First-principles data

| Compound | Space group | System | Method | Remark | Result | observed |
|---|---|---|---|---|---|---|
| Al8C3Si3 | Cm | - | PBEsol | - | DOS near EF (about ±0.4 eV) 0.194 states/eV per atom | - |
| NbVW2S7Se | Pm | - | GFN1-xTB (tight binding) | - | DOS near EF (about ±0.4 eV) 0.655 states/eV per atom; highest phonon frequency at q = 0 for the cell used in the calculation 400.9 1/cm | - |
| Cu2TlSe2 | I4/mmm | - | PBEsol | - | DOS near EF (about ±0.2 eV) 0.449 states/eV per atom | - |
| InGaS2 | P63mc | sheet, 1 layer | HSE06@PBE | doubtful | VBM depth below vacuum 6.74 eV | - |
| Ag2HgSiTe4 | I-42m | (100) surface, 15.7 Å film | PET-MAD-S 1.6 (machine-learned potential) | - | γ_surf 0.36 J/m^2 | - |
| CdZnAs4 | F222 | P substituting for As, 1 in 16 | r²SCAN | - | substitution energy 0.00 eV | - |
| V2CoNiSi2 | P-4m2 | - | RPBE | - | total magnetic moment per atom 0.12 μB per atom | - |
| Na2Ge2Se5 | Cmcm | P-for-Se substitution (P_Se) (site 2 of 5), 1 in 20 | PET-MAD-S 1.6 (machine-learned potential) | - | substitution energy 2.39 eV | - |
| MoSi2-type Hf2Cu(100) slab | I4/mmm | 7.8 Å film | PBEsol | - | DOS near EF (about ±0.2 eV) 1.033 states/eV per atom | - |
| MgCdZnO3 | P3m1 | - | PBEsol | - | computed HOMO-LUMO gap 0.080 eV | - |
| IrNiSi2 | Pmc21 | - | PBE | - | wavenumber of the lowest-lying optical phonon at the Brillouin zone centre (negative if imaginary) 114.4 1/cm | - |
| PtNi3Al4 | P4/mmm | - | SCAN | - | DOS near EF (about ±0.4 eV) 0.400 states/eV per atom | - |
| 2H-WS2 | - | - | rev-vdW-DF2 | - | formation energy per atom -0.97 eV per atom | formation enthalpy = -259.4 kJ/mol (C7, 298.15 K) |
| Ru5Rh2(100) slab | C2/m | 4.4 Å film | rev-vdW-DF2 | - | DOS near EF (about ±0.2 eV) 1.558 states/eV per atom | - |
| VMoN2 | P-6m2 | (11-20) surface, 5.7 Å film | PBEsol | - | DOS near EF (about ±0.2 eV) 0.603 states/eV per atom | - |
| ordered Na0.5Li0.5Ta0.5Nb0.5O3 | R3 | - | PBE | doubtful: it includes the strain energy of another functional's geometry | formation energy per atom -2.58 eV per atom | - |